{"compound": "interstitial H in amorphous In-Ga oxide (In:Ga = 3:1)", "system": "180-atom sample no. 6, Fermi level at the conduction band minimum, against ½H2", "method": "HISS", "remark": "a learned potential made the glass; the activation energy is too high, to judge by measurements; the highest saddle's energy is only estimated", "lowest formation energy plus long-range migration barrier (charge +1) [eV]": 0.32}